tugtupite (AlBeClNa₄O₁₂Si₄) / r²SCAN shifted to the HSE06 gap / photon energy hν at the 1 per micron onset of direct absorption: 6.98 eV / calculated absorption threshold measured from the band-gap energy: 0.54 eV / photon energy hν at the 10 per micron onset of direct absorption: 8.08 eV / direct absorption coefficient at 589 nm: 0.00 per μm / theoretical maximum power conversion efficiency of a 0.5 μm thick solar cell from direct absorption: 0.0 %
O₆ScTaTi (P4₂nm, tetragonal) / r²SCAN shifted to the HSE06 gap / photon energy hν at the 1 per micron onset of direct absorption: 4.41 eV / calculated absorption threshold measured from the band-gap energy: 0.48 eV / photon energy hν at the 10 per micron onset of direct absorption: 4.52 eV / direct absorption coefficient at 589 nm: 0.00 per μm / theoretical maximum power conversion efficiency of a 0.5 μm thick solar cell from direct absorption: 0.0 %
C6H6NBr (P21/m) / r²SCAN+rVV10 shifted to the HSE06 gap / photon energy hν at the 1 per micron onset of direct absorption: 4.82 eV / calculated absorption threshold measured from the band-gap energy: 0.04 eV / photon energy hν at the 10 per micron onset of direct absorption: 4.90 eV / direct absorption coefficient at 589 nm: 0.00 per μm / theoretical maximum power conversion efficiency of a 0.5 μm thick solar cell from direct absorption: 0.0 %
Cl₄MgNa₂ (Pbam, orthorhombic) / r²SCAN shifted to the HSE06 gap / photon energy hν at the 1 per micron onset of direct absorption: 6.48 eV / calculated absorption threshold measured from the band-gap energy: 0.08 eV / photon energy hν at the 10 per micron onset of direct absorption: 7.28 eV / direct absorption coefficient at 589 nm: 0.00 per μm / theoretical maximum power conversion efficiency of a 0.5 μm thick solar cell from direct absorption: 0.0 %